According to r²SCAN, Zr (Fm-3m) has a bulk modulus of 90 GPa. Experiment gives Zr (P63/mmc) a bulk modulus of 89 GPa.

According to r2SCAN+rVV10, TlGeF3 (R3m) has a density ρ of 6.03 g/cc, a formation energy with respect to competing phases of 125 meV/atom and a cohesive energy of the solid of 3.93 eV atom⁻¹.

At the r²SCAN level, the (001) facet of MgSi2O5 (Cmme) (remark: may be polar) shows a surface energy of 2.95 J m⁻².

According to r²SCAN, thallium hafnium fluoride (Tl2HfF6) (C2/m) has a density ρ of 6.69 g/cc, a formation energy with respect to competing phases of 27 meV/atom and a cohesive energy of the solid of 4.90 eV atom⁻¹.